Simulation summary

Q: What does r²SCAN give for ErCu4Ag (space group F-43m)?
A: The B_0 is 124 GPa.